Experimentally, ZnO (P63mc) has an electron affinity of 4.2 eV (approximate). r2SCAN predicts that a (110) slab of ZnO (zinc monoxide) [I4cm] (4.5 Å thick film) has an E_vac − E_CBM of 4.21 eV. SCAN+rVV10 gives a nanosheet of MgSb₂F₈ [C2/m] (2 monolayers) an E_vac − E_CBM of 1.64 eV. optB86b-vdW predicts that a nanosheet of CdBr₂ (cadmium dibromide) [R3̄m] (2 monolayers) has an E_vac − E_CBM of 4.35 eV. PBEsol predicts that a (100) slab of SrCaTi₂O₆ [I4̄2m] (5.4 Å thick film) has an E_vac − E_CBM of 2.39 eV. HSE12 gives a (112̄0) slab of Lu₂O₂Se (lutetium oxyselenide) [P3̄m1] (3.7 Å thick film) an E_vac − E_CBM of 2.32 eV. r2SCAN predicts that a (001) slab of Mo₄AlS₈ [I4̄m2] (4.8 Å thick film) has an E_vac − E_CBM of 4.75 eV. N12 predicts that a sheet of ScSiTe3 [P-31m] (2 layers) has an E_vac − E_CBM of 4.49 eV. r2SCAN predicts that a (112̄0) slab of Ti₂Fe₃Sb₂ [R3m] (8.3 Å thick film) has an E_vac − E_CBM of 4.05 eV. N12 predicts that a (001) slab of pyrite-type GeN₂ (9.4 Å thick film) has an E_vac − E_CBM of 3.48 eV. r2SCAN+rVV10 gives a (101) slab of La₂Y₄Sn₃O₂ [I4/mmm] (9.1 Å thick film) an E_vac − E_CBM of 2.67 eV. HSE12 gives a (101̄0) slab of AgAlSe₂ (silver aluminium diselenide) [R3̄m] (6.4 Å thick film) an E_vac − E_CBM of 4.37 eV. LDA predicts that the (010) surface of In2Ga3AsSb4 [Imm2] (4.4 Å film) has an E_vac − E_CBM of 4.28 eV. HSE06 gives the (100) surface of Cd2OSe [Pnma] (6.0 Å film) an E_vac − E_CBM of 4.11 eV. r2SCAN+D4+SOC gives a nanosheet of InTe (indium(II) telluride) [R3̄m] (2 monolayers) an E_vac − E_CBM of 3.95 eV. r2SCAN predicts that the (100) surface of LaAuO3 [P21/m] (7.6 Å film) has an E_vac − E_CBM of 2.39 eV. r2SCAN predicts that the (100) surface of Hg3STe2 [Cmc21] (20.0 Å film) has an E_vac − E_CBM of 4.80 eV. HLE17 predicts that a (001) slab of pyrite platinum dinitride (7.2 Å thick film) has an E_vac − E_CBM of 6.17 eV. r2SCAN+D3(BJ) gives a sheet of VPO5 [P4/nmm] (1 layer) an E_vac − E_CBM of 6.07 eV. r2SCAN+rVV10 predicts that a (010) slab of Mn₃ReO₆ [P2₁/c] (10.5 Å thick film) (remark: not the ground state; doubtful) has an E_vac − E_CBM of 4.80 eV. HLE17 predicts that a (110) slab of GaAl₂As₃ [Cmc2₁] (12.0 Å thick film) has an E_vac − E_CBM of 4.41 eV. PBEsol+D3(BJ) gives the (10-10) surface of Cs3ClBr2 [P-3m1] (13.0 Å film) an E_vac − E_CBM of 1.11 eV. r2SCAN gives the (100) surface of CdHg4S2Se3 [Imm2] (4.3 Å film) an E_vac − E_CBM of 4.26 eV. PBEsol gives a (100) slab of B₂NP [Pmn2₁] (12.9 Å thick film) an E_vac − E_CBM of 4.01 eV. r2SCAN gives the (001) surface of HgP2 [P43212] (9.8 Å film) an E_vac − E_CBM of 3.44 eV.